[r2SCAN-L] AlCoIrSc (F-43m): energy of formation = -0.78 eV per atom
[PET-OMAD-S (machine-learned potential)] Ca2SiAl (Cmcm): bulk modulus = 48 GPa
[r2SCAN+rVV10] Ni2Mo (Fd-3m): density of states within about 0.2 eV of the Fermi level = 1.125 states/eV per atom
[HSE06] AlGa2InSb4 (P-42m), -1% biaxial strain in the (001) plane: calculated smallest direct gap = 0.835 eV, energy relative to the unstrained cell = 1.627 meV/atom, mean in-plane stress, positive in tension = -0.865 GPa
[PBEsol] Na2LiSbSe4 (I-4), on the lattice of Na2LiPSe4 (remark: doubtful): mean electronic relative permittivity = 6.761, long-wavelength refractive index (mean over directions) = 2.600
[MACE-MPA-0 (machine-learned potential)] Mn6SiGe2 (P-62m) (remark: doubtful: it relaxed to a cell whose proportions differ from the given one's by over 8%): shear modulus (Hill average) = 60.97 GPa, Young's modulus (Hill average) = 154.0 GPa, elastic constant C11 = 231.9 GPa, elastic constant C12 = 85.72 GPa, elastic constant C13 = 89.31 GPa, elastic constant C33 = 96.20 GPa
[M06] Al3In2As2Sb3 (Imm2): calculated band gap = 1.54 eV
[r2SCAN-L] Zr3TaC4 (Pm-3m): energy of formation = -0.95 eV per atom
[PET-OMat-S (machine-learned potential)] Al5ScN6 (P-4m2): volume = 11.3 Å³ per atom
[MACE-MPA-0 (machine-learned potential)] Pt4Ru2ScZr5 (I4mm): volume = 18.4 Å³ per atom
[r2SCAN] BaSr3S4 (Cmmm): density = 3.779 g/cm³, mean distance to the nearest neighbour = 3.045 Å, lattice constant a = 8.698 Å, lattice constant b = 12.29 Å, lattice constant c = 4.343 Å, mean distance from the Ba site to its 6 nearest neighbours = 3.131 Å
[PBEsol] PtLaMg (P4/nmm): resistivity times mean free path, ρλ (in the basal plane) = 11.54 10⁻¹⁶ Ω m², resistivity times mean free path, ρλ (along c) = 24.81 10⁻¹⁶ Ω m², Poisson's ratio (Hill average) = 0.396, longitudinal speed of sound in a polycrystal = 3.415 km/s, transverse speed of sound in a polycrystal = 1.418 km/s, elastic Debye temperature = 168.2 K
[HSE06+BSE] GaLiF4 (Cmmm): binding energy of the lowest direct exciton = 1.785 eV, energy of the lowest bright exciton = 6.704 eV, refractive index at 589 nm with excitons = 1.517
[vdW-DF-cx] AgRe3 (Cmmm): density of states within about 0.2 eV of the Fermi level = 0.759 states/eV per atom, mean Fermi velocity = 5.522 10⁵ m/s
[PBEsol] HfSiO4 (I41/amd), -3% uniaxial strain along [110], other dimensions held: calculated smallest direct gap = 5.923 eV
[TASK] ZnSr3O4 (I-42m): calculated smallest direct gap = 4.311 eV
[HSE06] Cd2Pb4S3Se3 (C2/m): volume = 25.9 Å³ per atom
[HSE06] In4AsBi3 (P-43m): bulk modulus = 40 GPa
[r2SCAN] PtSnHf2S8 (P3m1) (remark: doubtful: it includes the strain energy of another functional's geometry): energy of formation = -1.15 eV per atom
[r2SCAN] TiRb2BrCl5 (I4mm): volume = 28.8 Å³ per atom
[r2SCAN] Hg2MgTe3 (Imm2), at 4 GPa: lowest optical phonon at the zone centre (negative if imaginary) = 13.39 cm⁻¹
[PBEsol] Ag3Si (C2/m): calculated band gap = 0.00 eV
[rev-vdW-DF2] TaScO4 (C2/c): volume = 11.1 Å³ per atom
[PET-OMat-S (machine-learned potential)] NbLuSi (P4/nmm), on the lattice of YNbSi: lowest optical phonon at the zone centre (negative if imaginary) = 84.23 cm⁻¹